DFT results

wurtzite Al0.67Sc0.33N alloyed with Ga at 16.7% of the cation sites, (0001) layer biaxially strained by 0%, one Al24Sc16Ga8N48 quasirandom cell, no configurational averaging by r²SCAN+rVV10 (remark: not checked against measurements) => static permittivity perpendicular to c (at fixed strain) 9.73, static permittivity along c (at fixed strain) 13.05
hydrogen–lutetium neutral-atom pair in isolation, collision: head-on, energy: CM frame, electronic state: lowest found by scalar-relativistic PBE0 (remark: not checked against measurements) => distance of closest approach (at 1000 eV) 0.2205 Å, distance of closest approach (at 3000 eV) 0.1266 Å
4H-silicon carbide, silicon-site boron (BSi), 4H structure, h site of the Si sublattice, defect charge -1, 1 × 10^20 defects per cm³, scattering by free carriers omitted, mean over directions by HSE06 (partly with r²SCAN force constants) + T-matrix and Boltzmann transport (remark: the same calculation in r2SCAN missed its lab check on dopants that give free carriers; the defect's scattering is probably a little low) => lattice thermal conductivity at 300 K (free paths limited by boundaries to 20 nm) 29.4 W/(m K), lattice thermal conductivity at 300 K (free paths limited by boundaries to 100 nm) 79.9 W/(m K), lattice thermal conductivity at 300 K (free paths limited by boundaries to 1000 nm) 199 W/(m K)
m-ZrO2(-111) hydroxylated with 4.5 bridging OH nm⁻², reaction Hf(NEtMe)4 → Hf(NEtMe)3* + NEtMe* (with further changes of bonds; Hf(NEtMe)4 = tetrakis(ethylmethylamido)hafnium), 1.33 nm² supercell by rev-vdW-DF2//r²SCAN+rVV10 (remark: not checked against measurements; other bonds change too) => reaction energy (from the separated reactants to the adsorbed products, with the surface annealed) -3.85 eV